Q: What does PET-MAD-S 1.6 (machine-learned potential) give for Ba2MgAsSb (Cmc2_1)?
A: The ΔH_f is -1.22 eV atom⁻¹.

Task: estimate the GW (G0W0@r2SCAN) result for LaTlSeTe(11-20) surface (R3m) (8.9 Å film).
Answer: calculated smallest valence-to-conduction band gap at the same k-point 3.548 eV

Task: estimate the HSE06 hybrid DFT result for B2 ScPt(110) surface (Pm-3m) (11.5 Å film) (remark: doubtful: it includes the strain energy of another functional's geometry).
Answer: surface energy γ 1.30 J m⁻²

Q: What does r2SCAN meta-GGA give for the Cd_In defect in ZnIn2 (Fm-3m) (1 in 16)?
A: The substitution energy E_sub is 0.04 eV.

Q: What does N12 give for Cd3SnSe4(100) surface (I-42m) (9.4 Å film)?
A: The conduction band minimum below the vacuum level is 4.79 eV.

Task: estimate the vdW-DF-cx result for a 2D sheet of Pt4S2Se3Te3 (remark: doubtful).
Answer: conduction band minimum below the vacuum level 4.25 eV

Q: What does vdW-DF3-opt1 give for the (100) surface of Na2TlNbO4 (I-42m) (14.7 Å film) (remark: doubtful: it includes the strain energy of another functional's geometry)?
A: The surface energy γ is 0.62 J m⁻².

Task: estimate the PBEsol+DMFT result for a (10-10) film of FeB2 (about 10 Å thick, with Mn for the outermost Fe).
Answer: largest long-lived d-shell local moment in the paramagnetic state 1.077 μB, highest instantaneous on-site magnetic moment of the d electrons 2.146 μB and quasiparticle mass renormalisation 1.842

Q: What does r2SCAN meta-GGA give for Sr2Au4Al3Ge (P-4m2)?
A: The lattice constant a is 4.496 Å and the lattice constant c is 10.52 Å.

Task: estimate the DFT (PBEsol) result for Ti3Fe5RuGe3 (Imm2).
Answer: θ_D from the mean sound velocity 566.3 K

Task: estimate the r2SCAN+rVV10 result for MnNi2(101) surface (I4_1/amd) (10.4 Å film).
Answer: magnetic moment 1.72 μ_B/atom

Task: estimate the HSE06 hybrid DFT result for Cd substituting for Tl in KTlO2 (R-3m) (1 in 13) (remark: doubtful: it includes the strain energy of another functional's geometry).
Answer: substitution energy E_sub 1.08 eV

Task: estimate the DFT (PBEsol) result for the Si_i^0 defect in Sr2Rh2GeSi (P4mm) (24-atom cell).
Answer: D(E) averaged from about 0.4 eV below to about 0.4 eV above E_F 0.451 states/eV per atom

Q: What does DFT-LDA give for I substituting for Te (site 3 of 7) in HgZn7SeTe7 (Pm) (1 in 14) (remark: doubtful: it includes the strain energy of another functional's geometry)?
A: The substitution energy E_sub is 0.59 eV.

Task: estimate the r2SCAN meta-GGA result for MgHg2SSe2(110) surface (Cmc2_1) (12.6 Å film).
Answer: conduction band minimum below the vacuum level 4.40 eV

Q: What does PET-OMat-S+D3(BJ) (machine-learned potential) give for the Sc_Cd defect in cadmium diphosphide (Pna2_1) (1 in 16)?
A: The substitution energy E_sub is -0.98 eV.